First-principles data

formula	space group	system	method	remark	result
Ta-Au-Cu compound TaAu₂Cu	P4/mmm, No. 123	neutral oxygen at an interstitial site, 32-atom cell, from the pure elements	BEEF-vdW	doubtful: it includes the strain energy of another functional's geometry	defect formation enthalpy ΔH_f -1.4 eV
Rh2Pd	I4/mmm	-	WC	-	near-Fermi-level density of states (DOS, window half-width ≈ 0.2 eV) 1.782 states/eV per atom; mean magnitude of the group velocity on the Fermi surface 3.349 10⁵ m/s
Sc₄CSe₂S	Cmmm, No. 65	-	hybrid DFT (HSE06)	-	bulk modulus 102 GPa
Mo-Pd compound MoPd₇	I4/mmm, No. 139	(100) slab, 7.8 Å film	hybrid DFT (HSE06)	doubtful: it includes the strain energy of another functional's geometry	surface energy σ 1.7 J/m²